Ti-V compound Ti$_2$V (space group #139) / Meep, on r2SCAN / WGP extinction ratio at 365 nm 39.7 dB / WGP transmission T (λ = 365 nm) 64 %
sinoite (disilicon dinitride oxide), (110)-oriented surface / r²SCAN / IP 6.92 eV
Ruddlesden-Popper Sr3Fe2O6 (space group I4/mmm) / Boltzmann equation in r2SCAN+U (remark: without scattering by spins) / ratio of maximum to minimum directional lattice thermal conductivity at 600 K from the Boltzmann transport equation with r2SCAN+U 1.30 / lattice thermal conductivity along the least conductive direction at 600 K (BTE, r2SCAN+U) 2.24 W m-1 K-1 / mean phonon thermal conductivity κ$_{ph}$ at 600 K calculated using r2SCAN with a Hubbard U correction 2.69 W m-1 K-1
beryllium arsenide BeAs$_2$ (space group #98) / derived from AMSET without the carriers' screening of phonons (r2SCAN's bands fitted to HSE06's, with spin-orbit coupling), and from the phonons' Boltzmann equation (r2SCAN) / maximum n-type thermoelectric figure of merit at 600 K (κ$_L$ scaled from 300 K) 1.275
bismuth indium telluride Bi$_2$In$_2$Te$_5$ (space group #164) / r2SCAN+rVV10 / density 7.28 g/cm³ / formation energy ΔE$_{cp}$ relative to the most competing phases 31 meV/atom / E$_{coh}$ 2.86 eV per atom / density of states at the Fermi level 0.29 per eV per atom
CsKCl$_2$O$_8$ (space group #11) / r2SCANh / computed band gap 7.60 eV
sodium strontium boride NaSrB$_{12}$ (space group #225) / r2SCAN, with faces that a learned potential relaxed and DFT didn't / formation energy of a 5 nm nanoparticle from MLIP-relaxed slabs (no DFT relaxation) -0.143 eV per atom
ordered Ga$_{0.5}$Al$_{0.5}$Sb (space group #160), temperature: 300, mass of: Ga, mass: 114.8 / Boltzmann equation in r2SCAN+rVV10, with Ga's mass set to 114.8 / relative coherence contribution to the lattice thermal conductivity at room temperature (BTE, r2SCAN, one element's mass changed) 0.21 % / 4-phonon to total scattering rate ratio τ$_{4ph}$⁻¹/τ$_{tot}$⁻¹ for heat-carrying modes with one element's mass rescaled (phonon BTE, r2SCAN, 300 K) 13.1 % / Λ$_{50}$ at room temperature (phonon BTE, r2SCAN, mass of one element changed) 193.3 nm / a-axis lattice thermal conductivity κ$_{lat}$ at room temperature with mass substitution on one element (r2SCAN, phonon BTE) 26.31 W m-1 K-1 / r2SCAN lattice thermal conductivity κ$_{lat}$ in the b direction at room temperature from the Boltzmann transport equation with one element's mass altered 26.31 W m-1 K-1 / lattice thermal conductivity along the c axis at room temperature (BTE, r2SCAN, one element's mass modified) 20.76 W m-1 K-1